aluminum sulfide (AlS) in P63/mmc, No. 194 by rev-vdW-DF2 → electron band mass 0.53 mₑ
YPd4Cu2Si in R-3m, +0.75% biaxial strain in the (0001) plane by WC → DOS near E_F (about ±0.2 eV) 0.469 states/eV per atom
LiLa2AuO2Se2 in P-4m2 by DFT (PBEsol) → lowest zone-center optical phonon frequency (negative if imaginary) 35.35 1/cm
RbICl2 in P63/mmc, No. 194 by DFT (PBEsol) → cell volume per atom 45.8 Å³/atom
hafnium indium oxide (Hf3InO) in Cmcm, No. 63, at the lattice parameters of Ti3InO by DFT (PBEsol) → DOS near E_F (about ±0.2 eV) 0.410 states/eV per atom
tantalum molybdenum rhenium selenide (TaMoReSe6) in Cm, No. 8 by rev-vdW-DF2 → cell volume per atom 20.8 Å³/atom
Ge2Sb4SeTe7 in Pm, +2.25% shear strain between [010] and [001] by hybrid DFT (HSE06) → theoretical direct band gap 0.388 eV
potassium sodium gold antimonide (K3NaAu2Sb2) in Pm, No. 6 by DFT (PBEsol) → orientationally averaged effective hole mass (harmonic average) 0.881 mₑ, Voigt–Reuss–Hill shear modulus 9.39 GPa, Hill Young's modulus E_H 24.51 GPa, ν_H 0.305, longitudinal sound velocity v_l (polycrystalline) 2.532 km s⁻¹